Simulation summary

1. amorphous Sn–Al–In–O (26.1 at.% Sn, 5.9 at.% Al, 2.8 at.% In and 65.2 at.% O): r2SCAN+rVV10 (remark: a learned potential made the glass) electronic dielectric constant 4.05, static dielectric constant 13.4